DFT results

r2SCAN+rVV10 predicts that (001)-oriented polar orthorhombic Hf0.5Zr0.5O2 (space group Pca2_1) between short-circuited (110)-oriented tungsten electrodes (8 cation planes thick, ordered alloy, bcc W strained to fit the film, abrupt single-domain model, polarization counted from cubic fluorite, with Ru in place of the metal of the electrode's first plane at its top interface) (remark: not checked against measurements; an electrode reconstructed) has an interface-averaged electron Schottky barrier in the up-polarized state minus that in the down-polarized state of 0.05 eV, an energy difference between polarization states (up minus down) of -0.57 J m⁻² and a top-electrode voltage at which both polarization states are equally stable (to first order) of 0.48 V.
RPBE on r2SCAN+rVV10 geometries predicts that (001)-oriented polar orthorhombic ZrO2 (space group Pca2_1) between short-circuited (110)-oriented tungsten electrodes (8 cation planes thick, bcc W strained to fit the film, abrupt single-domain model, polarization counted from cubic fluorite, with 1/2 N added for each outermost cation at its top interface) (remark: not checked against measurements) has an interface-averaged electron Schottky barrier in the up-polarized state minus that in the down-polarized state of -0.17 eV and an energy difference between polarization states (up minus down) of 0.07 J m⁻².
LDA on r2SCAN+rVV10 geometries gives a wurtzite-phase Al0.67Sc0.33N(0001) layer between two molybdenum (110) contacts held at the same potential (8 cation planes thick, ordered alloy with zigzag chains of the rarer cation, bcc Mo strained to fit the film, single domain, with 1/3 O added for each outermost cation at its top interface) (remark: not checked against measurements; an interface reacted) an interface-averaged electron Schottky barrier in the up-polarized state minus that in the down-polarized state of -0.27 eV and an energy difference between polarization states (up minus down) of -0.61 J m⁻².